Computed values

When BiBr3 [P63/m, #176] is calculated with r2SCAN meta-GGA, the theoretical density is 5.095 g/cm³, the average nearest-neighbor distance ⟨dNN⟩ is 2.915 Å, the a-axis length is 9.305 Å, the cell parameter along the c axis is 3.900 Å and the mean bond length between the Bi site and its 9 nearest neighbours is 3.251 Å. Experiment gives BiBr3 (P21/c) a density of 5720 kg/m³, or 5.72 g/cm³ (298 K).

When Ni2Co3AgAl6 [P-3m1] is calculated with PET-OMat-S (machine-learned potential), the frequency of the lowest Γ-point optical mode (negative values denote imaginary frequencies) is 76.42 cm⁻¹.